Computed values

At the HSE06 level, N on O's site in HfSiO4 [I41/amd] (charge +3, spin 1, about C1 symmetry, nucleus: Hf with 8 O at 2.00 to 2.68 Å, 3.66 Å from the atom with the most spin) (remark: this charge is never the stable one; a lower, rearranged state exists) shows an atomic spin population (Voronoi partitioning) of 0.006 electrons and a d-orbital spin population in the atom's PAW sphere of 0.003 electrons.